- NiFe (space group P4/mmm), (110) surface, 5.1 Å film: DFT (PBE) calculated electronic band gap 0.0 eV
- In2AlGaTe4 (space group P3m1): r2SCAN+D3(BJ) atomic volume 33 Å3/atom
- NbW2S3Se3 (space group Cm): DFT-LDA near-Fermi-level density of states (DOS, window half-width ≈ 0.2 eV) 0.345 states/eV per atom
- pyrite iron(II) disulfide: DFT (PBE) heat of formation -0.5 eV/atom; vs experiment: formation enthalpy = -177.8 kJ/mol (pyrite, 298 K)
- ordered Ta0.5Nb0.5N (space group P-6m2): DFT (PBEsol) lowest zone-center optical phonon frequency (negative if imaginary) 151.1 cm-1
- Ta2NbN3 (space group Cm), carbon-on-nitrogen substitution (next to 1 Nb and 5 Ta), 16.7% C doping: WC (remark: doubtful) near-Fermi-level density of states (DOS, window half-width ≈ 0.4 eV) 0.279 states/eV per atom
- BiSbS3 (space group Pnma), 2D form, 2-layer slab: RPBE+D3 calculated minimum direct band gap 1.457 eV
- Pb3GeSe4 (space group I4/mmm): B3LYP (remark: doubtful: it includes the strain energy of another functional's geometry) ΔH_mix relative to PbSe (I4/mmm) and GeSe (I4/mmm) 5.374 meV/atom
- ZnCd3Se2S2 (space group Pm): PET-OMat-S (machine-learned potential) atomic volume 26 Å3/atom
- ScAlN2 (space group Pmmm), neutral Sc vacancy, under +1.6% of biaxial strain in the (100) plane ({110} on the underlying cubic axes), 64-atom cell, from the pure elements: DFT (PBEsol) formation energy 9.2 eV
- BaSrMgTeO6 (space group F-43m), neutral Te vacancy, 40-atom cell: DFT (PBEsol) calculated largest E_g near the Fermi energy 2.152 eV, calculated energy gap between occupied and unoccupied states 0.000 eV
- MgSiP2 (space group Pna21), (010) surface, 4.0 Å film: r2SCAN+rVV10 ionisation energy 6.2 eV
- zinc silicon nitride (ZnSiN2) (space group P3m1), (11-20) face, 9.1 Å thick layer: DFT-LDA ionisation energy 5.3 eV
- Cu4OS (space group P-43m): hybrid DFT (HSE06) calculated electronic band gap 2.4 eV
- MgZnGa4O8 (space group F-43m): GFN1-xTB (tight binding) isotropic aggregate V_S 2.695 km s⁻¹, Debye temperature Θ_D from the average sound velocity 400.4 K
- zirconium silicon telluride (ZrSiTe) (space group P4/nmm), neutral interstitial tellurium, supercell size: 24 atoms: DFT (PBEsol) largest displacement of a host atom 2.249 angstrom
- Rb4B4Se9S3 (space group P1): DFT (r2SCAN) density ρ 3.698 g/cm^3, mean distance to the closest neighbouring atom 2.298 angstrom, cell parameter a 6.099 angstrom, b-axis length 7.281 angstrom, c-axis lattice parameter 12.43 angstrom, average nearest-neighbor distance for selenium atoms 2.073 angstrom
- Ta2WCN2 (space group Amm2), (010) face, 4.4 Å thick layer: DFT (PBEsol) surface energy γ 3.6 J m⁻²
- lithium fluoride (LiF) (space group I4/mmm), neutral vacancy on the fluorine sublattice, 32-atom simulation cell, +0.5% equibiaxial strain parallel to (001): DFT (PBE) total magnetic moment per cell 1 Bohr magnetons, largest local magnetic moment (spin contribution) 0.017 Bohr magnetons
- In2Ga2P3As (space group Amm2): DFT-LDA reciprocal of the direction-averaged inverse hole effective mass 0.103 m₀
- TiSn2GeO8 (space group P-1): HSEsol calculated electronic band gap 3.6 eV
- ordered Cd0.5Zn0.5S (space group P3m1), (11-20) face, 5.9 Å thick layer: PET-OMAD-S (machine-learned potential) surface energy γ 0.4 J m⁻²
- rutile-type ruthenium(IV) oxide, (001) face, 7.7 Å thick layer: r2SCAN+rVV10 near-Fermi-level density of states (DOS, window half-width ≈ 0.2 eV) 0.482 states/eV per atom
- ZrSnS2Se2 (space group Pm): PBE+D3(BJ) heat of formation -0.9 eV/atom